Simulation summary

monoclinic Al6NiTi (C2, #5), -0.8% uniaxial strain parallel to [100]; r2SCAN+rVV10; electronic DOS in a window of about ±0.4 eV centered on the Fermi energy 0.380 states/eV per atom; strain-induced change in total energy 0.496 meV/atom; stress along the uniaxial loading direction (positive for tension) -1.429 GPa
VPt4S3Se7 (P3m1); r2SCAN+D3(BJ); electronic DOS in a window of about ±0.4 eV centered on the Fermi energy 0.238 states/eV per atom; spin polarization near the Fermi level 58.80 %; largest local spin magnetic moment μ_spin 1.590 μB
orthorhombic Co2Ru2NbTa (Imm2, #44); PBEsol (remark: without LO-TO splitting); highest-frequency Γ mode without LO–TO splitting 347 1/cm
SnGe3P4 (Pm); rev-vdW-DF2; E − E(C2/m ordering) 4.075 meV/atom